First-principles data

Q: What does r²SCAN+rVV10 give for the reaction Si-O + HCl → Si-Cl + H-O of one molecule with one Si-O bond in low-density a-SiO2 (attack at the Si of one SiO4 unit, 1.64 Å bond picked for low final-state energy, leaving O shared by 2 Si with a bridging angle of 134°) (remark: barely checked against measurements; the glass is a bond-switching model; probably about 0.2 eV too low, to judge by coupled cluster on molecules)?
A: The transition state energy ETS (referenced to the free gas and pristine glass) is 0.91 eV and the activation energy Ea from the lowest-energy pre-reaction state at the bond is 1.20 eV.

Q: What does r²SCAN give for a Ga atom (with a share of the trapped electrons; neighbours O at 1.90, 1.90 and 1.92 Å; nearest metal Ga at 2.46 Å; 3.9 Å from the defect) at an O vacancy holding one H (charge -1; as H on metal; the missing O was bonded to 2 Ga and 1 Zn; nearest metals Ga at 1.6 Å, Zn at 1.8 Å, Ga at 3.1 Å, Zn at 3.4 Å and Ga at 3.5 Å) in amorphous Ga-Zn oxide (Ga:Zn = 2:1) (remark: not checked against measurements; a learned potential made the glass; metals trap two of the electrons; without the cell's charged background, about 0.2 eV higher per unit of positive charge; with the core hole its sign may differ)?
A: The Ga 1s binding energy shift without final-state effects, relative to the Ga average in the defect-free film is -0.14 eV and the initial-state gallium 1s core-electron binding energy minus that of the same atom without the defect is 0.02 eV.

Q: What does r²SCAN+rVV10//rev-vdW-DF2 give for MoF5 on Si-terminated tetragonal MoSi2(112) with 6.5 preadsorbed Cl atoms per nm² (lateral cell area: 1.24 nm²) (remark: the same calculation in rev-vdW-DF2 missed its lab check on clean surfaces; the surface itself rearranges; the layer rearranges into a higher form than its reference, and a lower one may exist; may include a further rebuilding of the surface; it binds differently on the clean surface)?
A: The ΔE_ads relative to the clean surface (positive = weaker adsorption) is 1.78 eV.

Task: estimate the r²SCAN result for (100) cleavage through a layer of substitutional P on Mo sites in molybdenum in Im-3m (2.52 P atoms/nm² (1 per 4 primitive surface cells), charge-neutral supercell, cleaved between atomic layers 1.58 Å apart) (remark: r2SCAN probably overstates the clean faces' magnetism).
Answer: unrelaxed separation energy at an opening displacement of 0.25 Å 0.442 J/m², unrelaxed separation energy at an opening displacement of 0.45 Å 1.132 J/m², unrelaxed separation energy at an opening displacement of 0.58 Å 1.635 J/m², unrelaxed separation energy at an opening displacement of 0.65 Å 1.907 J/m², unrelaxed separation energy at an opening displacement of 0.9 Å 2.835 J/m² and unrelaxed separation energy at an opening displacement of 1.4 Å 4.324 J/m²

Q: What does r²SCAN give for a selenium dopant on an oxygen site in bixbyite indium sesquioxide in Ia-3 (q = +4, Se displaced from the lattice site on relaxation, similar to a vacancy–interstitial complex)?
A: The selenium–indium separation (3rd closest In atom neighbouring Se or its initial position) is 3.45 Å, the longitudinal spring constant between selenium and its 3rd nearest indium atom among the neighbors of its relaxed and initial positions is 1.0 eV/Å², the Se–In distance (4th nearest In among the neighbors of Se and of its original site) is 3.77 Å and the longitudinal spring constant between selenium and its 4th nearest indium atom among the neighbors of its relaxed and initial positions is 0.7 eV/Å².

Task: estimate the HSE result for a chromium dopant on an aluminum site in alpha-aluminium oxide in R-3c (charge -1, spin 2, about C1 symmetry, nucleus: Cr with 6 O at 1.97 to 2.20 Å, part of the defect and with the most spin) (remark: not checked against measurements).
Answer: ⁵³Cr quadrupolar coupling constant CQ -37.6 MHz and η_EFG 0.37

Task: estimate the r²SCAN result for V in Im-3m (in tension along [100], other stresses relaxed).
Answer: initial modulus of elasticity 169 GPa

Task: estimate the LAK on r²SCAN geometries result for an H atom (neighbours Zn at 1.64 Å (which has 3 O), Ga at 1.79 Å (2 O); nearest O at 2.63 and 2.65 Å) at an O vacancy holding one H (charge -1; as H on metal; the missing O was bonded to 2 Ga and 1 Zn; nearest metals Ga at 1.4 Å, Ga at 2.0 Å, Zn at 2.0 Å, Ga at 3.3 Å and Ga at 3.5 Å) in amorphous Ga-Zn oxide (Ga:Zn = 1:1) (remark: such values missed their lab check, which had only other elements; a learned potential made the glass; metals trap two of the electrons; includes a lasting rearrangement of the glass).
Answer: ²H QCC (C_Q) 0.070 MHz and quadrupolar asymmetry 0.33

Q: What does r²SCAN+rVV10 with HSE06 band edges give for a phosphorus dopant on a cadmium site in Mg3CdTe4 in P-43m (chemically ordered alloy) (remark: a charge may not be stable)?
A: The max. stable charge state q is 2 e and the lowest stable charge state is -3 e.

Q: What does DFT-LDA give for tetragonal (P42/nmc) HfO2 with Sr on 3.12% of the cation sites and Ta on 6.25% of the cation sites (stress-free, one quasi-random Hf29Ta2SrO64 cell) (remark: not checked against measurements; the tetragonal cell is distorted, and is tetragonal only on average)?
A: The smallest pseudocubic lattice constant is 5.041 Å, the bpc (apc ≤ bpc ≤ cpc) is 5.044 Å and the max(apc, bpc, cpc) is 5.088 Å.

Task: estimate the HSE result for a titanium dopant on a hafnium site in polar orthorhombic hafnium dioxide in Pca21 (charge +2, spin 1, about C1 symmetry, nucleus: Hf with 7 O at 2.02 to 2.28 Å, 2.28 Å from the atom with the most spin) (remark: a lower, rearranged state exists; the electron may be partly the host's own).
Answer: site spin magnetisation (Voronoi-cell integration) -0.010 electrons, net p-electron spin within the atom's projector augmented-wave sphere -0.001 electrons and d contribution to the site's PAW-sphere spin magnetisation -0.010 electrons

Task: estimate the HISS result for a gallium dopant on a silicon site in 4H-carborundum in P63mc (at the h site of Si, total magnetic moment 1 μ_B for q = 0 and 0 μ_B for q = -1) (remark: from an extrapolated curve; such values missed their lab check).
Answer: reorganization energy in charge state 0, from the optimized geometry of charge state -1 0.36 eV and dimensionless Huang–Rhys coupling constant S for the defect relaxing in charge state 0 from its charge -1 geometry 7.2